(110) AlN surface in F-43m, thickness t = 18.5 Å
functional: PBE
electron affinity: 2.72 eV
observed: AlN (phase not stated): electron affinity = 1.9 eV (clean surface, approximate)

ScAlN2 in R-3m, (10-10) surface, 5.3 Å film
functional: r²SCAN
electron affinity: 3.64 eV